[PBEsol on r2SCAN+rVV10 geometries] Yb_Ga at the 180° domain wall parallel to (21-30) in hexagonal wurtzite GaN, IDB* model, kink interval 2½ cells, step mechanism: kink motion, charge: 0, wall area per defect: 87 Å² (remark: not checked against measurements): E_b (wall step through the defect, easier direction) = 0.838 eV, barrier to the wall stepping through the defect in the less favourable direction = 0.849 eV, overall activation energy for the domain wall to cross the defect, easier direction = 1.208 eV, E_a for domain-wall motion past the defect (overall, hard direction) = 1.274 eV, activation energy for motion of an equal area of pristine domain wall = 1.095 eV
[r2SCAN] HfO4Zr in Pc, monoclinic, vacancy on the O sublattice next to an interstitial H atom, O position, neighbour shell 2 Hf + 2 Zr averaging 2.19 Å, spin moment 1 μB at q = 0, 0 μB at q = -1, metastable at q = 0 (remark: one charge is never the lowest (negative U); one vibration describes it poorly; such barriers missed their lab check, and real ones can be far lower): classical electron-capture energy barrier from the crossing of the configuration-coordinate curves, initial charge 0 = 0.05 eV, nonradiative electron capture barrier in the Marcus approximation, charge state 0 before capture = 0.05 eV
[r2SCAN on HSE06 geometries] alpha-Al2O3 in R-3c, rhombohedral, Ca replacing Al next to Mg replacing Al, charge -1, spin 1/2, about C1 symmetry, nucleus: O with 4 Al at 1.86 to 1.98 Å, 4.93 Å from the atom with the most spin: e²qQ/h for ¹⁷O = 2.14 MHz, Voronoi spin population of the atom = 0.022 electrons
[ωB97M-V//r2SCAN+rVV10] chlorinated monoclinic HfO2(-111), with 9.2 Cl per nm², reaction Hf(OiPr)2* + Cl* + iPrOH(g) → Hf(OiPr)3* + HCl(g) at a top Hf atom (originally bonded to 4 O and 3 Cl), 1.31 nm² cell (remark: not checked against measurements; includes the strain of a crowded layer; may include a rearrangement of the surface): ΔE_uptake of the ligand = -0.15 eV